GeSi5N8 (I-4) / GFN1-xTB (tight binding) / volume: 10.6 Å³ per atom